Computed values

C2221 Y3TaO7(110) on Fm-3m PbSe(111), fit 2 by r2SCAN+rVV10 -> separation work 0.483 J m⁻², shortest interatomic distance across the interface 2.31 Å, interfacial dipole -0.0720 eV
I4/mcm W5Si3(101) on Pmmn Cu3Sn(100) by r2SCAN+rVV10 -> separation work 2.97 J m⁻², shortest interatomic distance across the interface 2.43 Å, contact potential difference (CPD) 0.0542 eV
P63/mmc BN(0001) on P312 SrGeTeO6(0001) by r2SCAN+rVV10 -> separation work 0.359 J m⁻², shortest interatomic distance across the interface 2.97 Å, interfacial dipole 0.243 eV
Au(100)/CaSe(100) junction by r2SCAN+rVV10 (remark: this method failed a lab check: work of separation) -> separation work 0.970 J m⁻²
ThNi2(10-10)/MnAs(10-10) junction, lattice match 2 by r2SCAN+rVV10 -> separation work 3.14 J m⁻², shortest interatomic distance across the interface 2.30 Å, contact potential difference (CPD) -0.278 eV
LuIr2(100)/β-W(100) junction by r2SCAN+rVV10 -> separation work 6.03 J m⁻², shortest interatomic distance across the interface 2.55 Å, contact potential difference (CPD) 0.553 eV
AlSb(110)/MgS(100) junction by r2SCAN+rVV10 -> separation work 0.272 J m⁻², shortest interatomic distance across the interface 2.44 Å, interfacial dipole 0.587 eV
Cu(100)/Y2Ti2O7(100) junction by r2SCAN+rVV10 (remark: this method failed a lab check: work of separation) -> separation work 0.872 J m⁻²
P63/mmc Ti2InN(0001) on Pm-3m Ba3SnO(110) by r2SCAN+rVV10 -> separation work 1.07 J m⁻², shortest interatomic distance across the interface 3.37 Å, contact potential difference (CPD) 3.15 eV
Cr3Si(100)/Nb4AlC3(0001) junction, lattice match 2 by r2SCAN+rVV10 -> separation work 4.66 J m⁻², shortest interatomic distance across the interface 2.52 Å, contact potential difference (CPD) 0.0545 eV
Pm-3m TbZn(110) on P-3m1 Cs2PtC2(10-10), fit 2 by r2SCAN+rVV10 (remark: this method failed a lab check: work of separation) -> separation work 0.322 J m⁻²
P63/mmc Er(0001) on R-3m Bi2Te2Se(0001) by r2SCAN+rVV10 (remark: this method failed a lab check: work of separation) -> separation work 1.84 J m⁻²
F-43m CdTe(110) on Fm-3m Mg2Sn(110) by r2SCAN+rVV10 -> separation work 1.06 J m⁻², shortest interatomic distance across the interface 2.80 Å, interfacial dipole 0.160 eV
LaPd3(111)/Ba2HfS4(001) junction by r2SCAN+rVV10 (remark: this method failed a lab check: work of separation) -> separation work 1.08 J m⁻²
PdSi(111)/TiSi(001) junction by r2SCAN+rVV10 -> separation work 2.85 J m⁻², shortest interatomic distance across the interface 2.34 Å, contact potential difference (CPD) 0.680 eV
Im-3m W(110) on Pna21 MgGeN2(010) by r2SCAN+rVV10 (remark: this method failed a lab check: work of separation) -> separation work 2.82 J m⁻²
F-43m ZnTe(110) on R-3m CuAlO2(01-12) by r2SCAN+rVV10 -> separation work 0.615 J m⁻², shortest interatomic distance across the interface 2.10 Å, interfacial dipole 0.410 eV
Ag(111)/HoNiSb(110) junction, lattice match 2 by r2SCAN+rVV10 (remark: this method failed a lab check: work of separation) -> separation work 1.83 J m⁻²
BaTe2(101)/Cu2HgGeS4(001) junction by r2SCAN+rVV10 -> separation work 0.640 J m⁻², shortest interatomic distance across the interface 2.51 Å, interfacial dipole -0.575 eV
LaZn(110)/CaF2(110) junction, lattice match 2 by r2SCAN+rVV10 (remark: this method failed a lab check: work of separation) -> separation work 1.07 J m⁻²
Pbca PdSe2(001) on P-3m1 CaMg2Bi2(0001) by r2SCAN+rVV10 -> separation work 0.591 J m⁻², shortest interatomic distance across the interface 2.66 Å, interfacial dipole 0.584 eV
LaSn3(100)/AlN(10-10) junction by r2SCAN+rVV10 (remark: this method failed a lab check: work of separation) -> separation work 2.04 J m⁻²
Fm-3m ZrC(100) on P63/mmc Ti(10-10) by r2SCAN+rVV10 -> separation work 3.41 J m⁻², shortest interatomic distance across the interface 2.12 Å, contact potential difference (CPD) 0.152 eV
WN(10-10)/MnPd(001) junction by r2SCAN+rVV10 -> separation work 2.87 J m⁻², shortest interatomic distance across the interface 2.15 Å, contact potential difference (CPD) 0.604 eV
tetragonal HfO2(100)/BeSiN2(010) junction by r2SCAN+rVV10 -> separation work 2.28 J m⁻², shortest interatomic distance across the interface 1.63 Å, interfacial dipole -2.07 eV
MgCO3(10−14) with an Au(111) overlayer by r2SCAN+rVV10 (remark: this method failed a lab check: a work of adhesion's change between two substrates) -> ideal work of separation (W_sep) 0.450 J m⁻², work of adhesion (capped at twice the metal surface energy) 0.452 J m⁻², wetting angle 129 degrees
Ag4SiO4(111)/CdCN2(01-12) junction by r2SCAN+rVV10 -> separation work 0.795 J m⁻², shortest interatomic distance across the interface 2.12 Å, interfacial dipole 0.169 eV
Cs2HgO2(001)/AgInO2(01-12) junction by r2SCAN+rVV10 -> separation work 0.342 J m⁻², shortest interatomic distance across the interface 3.16 Å, interfacial dipole -2.15 eV
BeSe(110)/Gd2O3(110) junction, lattice match 2 by r2SCAN+rVV10 -> separation work 0.832 J m⁻², shortest interatomic distance across the interface 1.47 Å, interfacial dipole 1.75 eV
Mo3Al2C(100)/Cu(111) junction, lattice match 3 by r2SCAN+rVV10 -> separation work 3.19 J m⁻², shortest interatomic distance across the interface 2.02 Å, contact potential difference (CPD) -0.761 eV
ZrN(001) with a RuAl(110) overlayer by r2SCAN+rVV10 -> ideal work of separation (W_sep) 2.96 J m⁻², work of adhesion (capped at twice the metal surface energy) 2.96 J m⁻², wetting angle 84.4 degrees, separation between the metal and substrate slabs 2.41 Å
NiSi(111)/Au(100) junction, lattice match 4 by r2SCAN+rVV10 -> separation work 2.75 J m⁻², shortest interatomic distance across the interface 2.48 Å, contact potential difference (CPD) -0.599 eV